First-principles data

Formula & System & Functional & Remark & Result \\
\hline
amorphous In-Ga-Zn-O (In:Ga:Zn = 1:3:2) & O atom (bonded to 2 Ga and 1 Zn; 3.84 Å from the defect) at an O vacancy (charge 0; the missing O was bonded to 1 In and 2 Ga; nearest metals Ga at 1.8 Å, In at 1.8 Å, Ga at 2.8 Å, Ga at 3.3 Å and Zn at 3.3 Å) & LAK on r²SCAN geometries & such values missed their lab check; a learned potential made the glass & quadrupole coupling C_Q of ¹⁷O 5.02 MHz \\
amorphous In-Zn-O with In:Zn = 1:1 & O atom (bonded to 1 In and 2 Zn at 1.92 to 2.06 Å), defect-free, quenched sample 7 & DFT-r2SCAN & such values missed their lab check; a learned potential made the glass & quadrupole coupling C_Q of ¹⁷O 3.50 MHz; field-gradient asymmetry η 0.67 \\
amorphous Ga-Zn oxide (Ga:Zn = 5:1) & O atom (bonded to 3 Ga at 1.89 to 1.92 Å), defect-free, quenched sample 8 & HSE06 on r²SCAN geometries & such values missed their lab check; a learned potential made the glass & quadrupole coupling C_Q of ¹⁷O 6.05 MHz \\
amorphous In-Ga-Zn-O (In:Ga:Zn = 2:1:3) & O atom (bonded to 1 In, 1 Ga and 2 Zn at 1.84 to 2.15 Å), defect-free, quenched sample 7 & HSE06 on r²SCAN geometries & such values missed their lab check; a learned potential made the glass & quadrupole coupling C_Q of ¹⁷O -2.42 MHz \\
amorphous In-Ga-Zn oxide (In:Ga:Zn = 2:3:1) & O atom (bonded to 2 In and 1 Ga; 3.69 Å from the defect) at interstitial H (charge +1; as a hydroxyl; nearest metals Ga at 2.3 Å, Ga at 2.6 Å, In at 2.6 Å, In at 3.0 Å and Ga at 3.0 Å) & DFT-r2SCAN & such values missed their lab check; a learned potential made the glass & quadrupole coupling C_Q of ¹⁷O 5.46 MHz; field-gradient asymmetry η 0.33 \\
amorphous In-Zn-O with In:Zn = 2:1 & O atom (bonded to 3 In; 3.55 Å from the defect) at interstitial H (charge -1; as H on metal; nearest metals In at 1.8 Å, In at 1.8 Å, In at 3.2 Å, In at 3.5 Å and In at 3.6 Å) & DFT-r2SCAN & such values missed their lab check; a learned potential made the glass; usually not the lowest form at this charge; includes a lasting rearrangement of the glass & quadrupole coupling C_Q of ¹⁷O 5.93 MHz; field-gradient asymmetry η 0.42 \\
amorphous In-Ga-Zn-O (In:Ga:Zn = 3:2:1) & O atom (bonded to 3 In; 3.78 Å from the defect) at an O vacancy holding two H (charge +2; as one H on metal and a hydroxyl; the missing O was bonded to 2 In, 1 Ga and 1 Zn; nearest metals Zn at 1.8 Å, Ga at 1.9 Å, In at 2.8 Å, In at 2.8 Å and In at 3.2 Å) & HSE06 on r²SCAN geometries & such values missed their lab check; a learned potential made the glass & quadrupole coupling C_Q of ¹⁷O 5.23 MHz \\
amorphous In2O3 & O atom (of a hydroxyl; neighbours In at 2.20 Å (which has 5 O), In at 2.27 Å (4 O), In at 2.27 Å (6 O); H at 1.028 Å; 1.03 Å from the defect) at interstitial H (charge -1; as a hydroxyl; nearest metals In at 2.5 Å, In at 2.6 Å, In at 2.8 Å, In at 2.9 Å and In at 3.3 Å) & DFT-r2SCAN & such values missed their lab check; a learned potential made the glass; it may ionize in a larger cell; metals trap two of the electrons, and in HSE06 such forms are almost never as stable as charge +1 & quadrupole coupling C_Q of ¹⁷O -3.81 MHz; field-gradient asymmetry η 0.84 \\
amorphous In-Ga-Zn-O (In:Ga:Zn = 1:1:2) & O atom (bonded to 3 In and 1 Zn at 2.03 to 2.39 Å), defect-free, quenched sample 8 & HSE06 on r²SCAN geometries & such values missed their lab check; a learned potential made the glass & quadrupole coupling C_Q of ¹⁷O 2.09 MHz \\
amorphous In-Ga-Zn-O (In:Ga:Zn = 3:1:1) & O atom (bonded to 2 In and 2 Ga at 1.85 to 2.28 Å), defect-free, quenched sample 5 & DFT-r2SCAN & such values missed their lab check; a learned potential made the glass & quadrupole coupling C_Q of ¹⁷O 2.31 MHz; field-gradient asymmetry η 0.67 \\
amorphous Ga-Zn-O with Ga:Zn = 1:2 & O atom (bonded to 1 Ga and 2 Zn at 1.84 to 1.94 Å) (the higher in coupling of 2 such), defect-free, quenched sample 5 & DFT-r2SCAN & such values missed their lab check; a learned potential made the glass & quadrupole coupling C_Q of ¹⁷O 5.37 MHz; field-gradient asymmetry η 0.56 \\
amorphous In-Ga-Zn oxide (In:Ga:Zn = 1:3:6) & O atom (of a hydroxyl; neighbours Zn at 2.01 Å (which has 5 O), Ga at 2.06 Å (6 O); H at 0.967 Å; 0.97 Å from the defect) at interstitial H (charge -1; as a hydroxyl; nearest metals Zn at 2.5 Å, Ga at 2.5 Å, Zn at 2.5 Å, Ga at 2.7 Å and Zn at 3.0 Å) & LAK on r²SCAN geometries & such values missed their lab check; a learned potential made the glass; metals trap two of the electrons, and in HSE06 such forms are almost never as stable as charge +1; includes a lasting rearrangement of the glass & quadrupole coupling C_Q of ¹⁷O -7.08 MHz; field-gradient asymmetry η 0.72 \\
amorphous In-Ga-Zn oxide (In:Ga:Zn = 2:1:1) & O atom (bonded to 2 In, 1 Ga and 1 Zn; 2.80 Å from the defect) at an O vacancy with one H 2.2 Å away (charge -1; as H on metal; the missing O was bonded to 1 In and 2 Ga; the metals nearest to the vacant site are Ga at 1.0 Å, Ga at 1.8 Å, In at 2.7 Å, In at 3.0 Å and Zn at 3.4 Å) & HSE06 on r²SCAN geometries & such values missed their lab check; a learned potential made the glass; metals trap two of the electrons, and in HSE06 such forms are almost never as stable as charge +1; the sign means little, as η is near 1 & quadrupole coupling C_Q of ¹⁷O 3.62 MHz \\
amorphous In-Ga-Zn oxide (In:Ga:Zn = 5:1:6) & O atom (bonded to 2 In and 2 Zn at 2.08 to 2.14 Å), defect-free, quenched sample 5 & HSE06 on r²SCAN geometries & such values missed their lab check; a learned potential made the glass & quadrupole coupling C_Q of ¹⁷O 4.19 MHz \\
amorphous Ga-Zn-O with Ga:Zn = 2:1 & O atom (of a hydroxyl; neighbours Ga at 2.00 Å (which has 4 O), Zn at 2.01 Å (4 O), Ga at 2.19 Å (3 O); H at 1.008 Å; 1.01 Å from the defect) at interstitial H (charge -1; as a hydroxyl; nearest metals Ga at 2.5 Å, Zn at 2.5 Å, Ga at 2.5 Å, Ga at 2.7 Å and Ga at 2.8 Å) & LAK on r²SCAN geometries & such values missed their lab check; a learned potential made the glass; metals trap two of the electrons; the sign means little, as η is near 1 & quadrupole coupling C_Q of ¹⁷O 4.05 MHz; field-gradient asymmetry η 0.99 \\
amorphous In-Ga-O with In:Ga = 1:2 & O atom (bonded to 2 In and 1 Ga; 3.34 Å from the defect) at an O vacancy (charge 0; the missing O was bonded to 3 Ga; nearest metals Ga at 1.5 Å, Ga at 1.6 Å, Ga at 2.6 Å, In at 3.1 Å and Ga at 3.4 Å) & HSE06 on r²SCAN geometries & such values missed their lab check; a learned potential made the glass & quadrupole coupling C_Q of ¹⁷O 5.21 MHz \\